Calculations on cubic Ir<sub>3</sub>Co [No. 221] with PBE yield an energy of formation of 0.06 eV per atom.
Calculations on an isolated sheet of triclinic Sn<sub>3</sub>Se<sub>4</sub>S<sub>2</sub> [No. 2] (1-layer slab) with r2SCAN+D3(BJ) yield an energy of formation of -0.41 eV per atom.
Calculations on rhombohedral Al<sub>2</sub>Ru<sub>4</sub>NbTi [No. 166] with PBEsol yield an energy of formation of -0.70 eV per atom.
Calculations on triclinic ordered Hf<sub>0.25</sub>Ti<sub>0.25</sub>Zr<sub>0.5</sub>O<sub>2</sub> [No. 2] with vdW-DF-cx (remark: doubtful: it includes the strain energy of another functional's geometry) yield an energy of formation of -3.49 eV per atom.
With PET-OMat-S+D3(BJ) (machine-learned potential), we obtain for monoclinic Zr<sub>3</sub>Si<sub>3</sub>N<sub>8</sub> [No. 5] an energy of formation of -1.30 eV per atom.
With PET-OMat-S+D3(BJ) (machine-learned potential), we obtain for orthorhombic Sb<sub>2</sub>SeSI<sub>2</sub> [No. 26] an energy of formation of -0.51 eV per atom.
Calculations on monoclinic NiCoBr<sub>4</sub> [No. 12] with PBE (remark: doubtful: it includes the strain energy of another functional's geometry) yield an energy of formation of -0.51 eV per atom.
With PBE, we obtain for cubic AlNiMnSi [No. 216] an energy of formation of -0.39 eV per atom.